Calculated properties

Ge-O bond breaking by acid hydrolysis (H3O⁺, aqueous) in the Ge(OH)-OGeOH cluster model of GeO, associative attack at 1 molar etchant, with 3 more water molecules included explicitly; PBE0-D3(BJ)/SMD//B3LYP-D4 (remark: this method missed its lab check); G_rel of the product complex (25 °C, reference: infinitely separated reactants) -6.4 kJ/mol
aqueous cleavage of the Si-P bond of SiH2(OH)-PH2 (a cluster model of phosphorus-doped silicon) by water (helped by NH3), associative attack at 1 molar etchant, with 3 more water molecules included explicitly; DLPNO-CCSD(T)/CBS//B3LYP-D4 plus ωB97M-V/SMD solvation (remark: this method missed its lab check); G_rel of the product complex (25 °C, reference: infinitely separated reactants) -51.3 kJ/mol
NH3-facilitated water attack on cluster-modeled SiO2 (Si(OSiH3)3-OH) with Si-O bond rupture in an aqueous medium, associative attack at 1 molar etchant, with 3 more water molecules included explicitly; r2SCAN-D4/SMD//B3LYP-D4 (remark: this method missed its lab check); G_rel of the product complex (25 °C, reference: infinitely separated reactants) 4.9 kJ/mol
the aqueous cleavage of the Si-N bond of Si(SiH3)2(NH2)-NHSiH3 (a cluster model of silicon-rich nitride) by water, 3 further explicit waters, in pure water, associative path; ωB97M-V/SMD//B3LYP-D4 (remark: this method missed its lab check); G_rel of the product complex (25 °C, reference: infinitely separated reactants) -26.8 kJ/mol
Al-O bond breaking by acid hydrolysis (H3O⁺, aqueous) in the Al(OH)2(H2O)-OAl(OH)2(H2O) cluster model of Al2O3, 3 additional explicit water molecules, 1 M etchant, hydrolysis; PBE0-D3(BJ)/SMD//B3LYP-D4 (remark: this method missed its lab check; includes the metal's uptake of water; the metal may hold too few waters; forms with a further bridge, which can be much lower, were left out); G_rel of the product complex (25 °C, reference: infinitely separated reactants) -20.6 kJ/mol
Si–Si bond cleavage in the silicon cluster model SiH3-SiH3 by OH⁻ in aqueous solution, associative attack at 1 molar etchant, with 4 more water molecules included explicitly; DLPNO-CCSD(T)/CBS//B3LYP-D4 plus ωB97M-V/SMD solvation (remark: this method missed its lab check); G_rel of the product complex (25 °C, reference: infinitely separated reactants) -81.1 kJ/mol
H3PO4 attack on a WO2(OH)-OWO2OH cluster representing WO3 with W–O bond rupture in aqueous medium, 1 further explicit water, [etchant] = 1 M, path with the metal binding the incoming group first; ωB97M-V/SMD//B3LYP-D4 (remark: this method missed its lab check; includes the metal's uptake of water; the metal may hold too few waters; forms with a further bridge, which can be much lower, were left out); G_rel of the product complex (25 °C, reference: infinitely separated reactants) 0.6 kJ/mol
wet-etch step in which aqueous HF2⁻ breaks the Si-Ge bond of the SiGe cluster model Si(OH)2F-GeH3, associative attack at 1 molar etchant, with 3 more water molecules included explicitly; ωB97M-V/SMD//B3LYP-D4 (remark: this method missed its lab check); G_rel of the product complex (25 °C, reference: infinitely separated reactants) -112.7 kJ/mol
the aqueous oxidation of the Ge-H bond of GeH(GeH3)2-H (a cluster model of germanium) by Br2, 3 further explicit waters, etchant at 1 mol/L, one-step oxidation; ωB97M-V/C-PCM//B3LYP-D4 (remark: this method missed its lab check); G_rel of the product complex (25 °C, reference: infinitely separated reactants) -177.5 kJ/mol
aqueous cleavage of the Zn-O bond of Zn(OH)(H2O)2-OSn(OH)3 (a cluster model of an oxide of In, Ga, Zn or Sn, such as IGZO or ITO) by HF with H3O⁺, 3 extra explicit H2O, [preassociated etchant] = 1 M, via initial coordination of the entering group to the metal; ωB97M-V/C-PCM//B3LYP-D4 (remark: this method missed its lab check; includes the metal's uptake of water; the metal may hold too few waters; forms with a further bridge, which can be much lower, were left out); G_rel of the product complex (25 °C, reference: infinitely separated reactants) -165.6 kJ/mol
hydrolytic Si–N bond cleavage in the silicon nitride model cluster Si(NH2)3–N(SiH3)2 by water with CH₃COOH assistance in the aqueous phase, associative attack at 1 molar etchant, with 3 more water molecules included explicitly; ωB97M-V/C-PCM//B3LYP-D4 (remark: this method missed its lab check); G_rel of the product complex (25 °C, reference: infinitely separated reactants) -67.2 kJ/mol
the aqueous cleavage of the Hf-O bond of Hf(OSiH3)2(OH)-OSiH3 (a cluster model of a silicate of Hf) by HCl, 3 further explicit waters, etchant at 1 mol/L, its parts already together, a path on which the metal first binds the new group; ωB97M-V/SMD//B3LYP-D4 (remark: this method missed its lab check; includes the metal's uptake of water; the metal may hold too few waters; forms with a further bridge, which can be much lower, were left out); G_rel of the product complex (25 °C, reference: infinitely separated reactants) -55.4 kJ/mol
reaction in water of the HF2⁻ anion with the silicon nitride model compound Si(OH)3-NHSiH3 to break the Si–N bond, without additional explicit water molecules, etchant 1 mol L⁻¹, associative route; PBE0-D3(BJ)/SMD//B3LYP-D4 (remark: this method missed its lab check; with so few waters the separated reactants lie too high, so the etchant seems too reactive); G_rel of the product complex (25 °C, reference: infinitely separated reactants) -35.7 kJ/mol
rupture of the Si-O bond in the BSG cluster model Si(OH)3-OB(OH)2 by HF with HCl (aq), explicit solvation by 3 extra waters, 1 molar etchant in preassociated form, associative channel; LC-ωPBE-D3(BJ)/SMD//B3LYP-D4 (remark: this method missed its lab check); G_rel of the product complex (25 °C, reference: infinitely separated reactants) 4.7 kJ/mol